Calculated properties

- Ga2Al2B3As7 [I-4m2], +2.4% uniaxial strain along [100]: revTPSS m_e* 0.31 m_e
- A-type Y2O3 [P-3m1, No. 164], biaxially strained by -0.5% in the (0001) plane: revPBE m_e* 0.79 m_e
- W2SSe3 [P3m1, No. 156], biaxially strained by -3.6% in the (0001) plane: rev-vdW-DF2 m_e* 0.40 m_e
- Mo3WS8 [P-6m2, No. 187]: PBE+D3(BJ) m_e* 0.59 m_e
- MoWO6 [Cmmm, No. 65]: PBE (remark: doubtful: the gap is so narrow that the bands may be inverted) m_e* 0.23 m_e
- HfSnO4 [I4_1/a, No. 88]: optB88-vdW m_e* 0.40 m_e
- ZnMg2O3 [P-3m1, No. 164], +2.4% biaxial (0001) strain at constant perpendicular cell length: LDA m_e* 0.31 m_e
- B3 AlP: r²SCAN m_e* 0.32 m_e
- Sn4Se5S3 [Cm, No. 8]: PBE m_e* 0.34 m_e
- WHfO5 [Pmc2_1, No. 26]: PBEsol m_e* 1.74 m_e
- Zn6SSe3Te2 [P3m1, No. 156], pressure: 1.5 GPa: optB88-vdW m_e* 0.10 m_e
- A-type La2O3, biaxially strained by -3% in the (0001) plane: PBEsol m_e* 1.19 m_e
- Al4P3As [Amm2, No. 38], at the lattice parameters of Al4P3Sb: WC m_e* 0.32 m_e
- Ga2B2N3As [P-6m2, No. 187]: r²SCAN m_e* 0.21 m_e
- BiCl3, sheet: PBEsol m_e* 0.74 m_e
- YTlTe2 [I4/mcm]: PBEsol m_e* 0.25 m_e
- Sn3Ti2O10 [P4_2/mnm, No. 136]: PBEsol m_e* 0.85 m_e
- Mo3WO12 [Pm, No. 6], -2.4% strain applied along the [100] axis: rev-vdW-DF2 m_e* 0.60 m_e
- GeTe, freestanding sheet: GLLB-SC m_e* 0.09 m_e
- SbFeO3 [R3m, No. 160], +1.5% strain applied along the [0001] axis: r²SCAN m_e* 2.91 m_e
- HfGeSi4O12 [C2, No. 5], pressure: 6 GPa: PBEsol m_e* 0.56 m_e
- Mg4SnGeSi2N8 [P1]: revTPSS m_e* 0.27 m_e
- AgKH2O2 [Pm, No. 6]: PBE m_e* 0.47 m_e
- cubic TiBaO3: r²SCAN m_e* 0.64 m_e; vs measured: TiBaO3 (P4mm): electron mass 6.5 m_e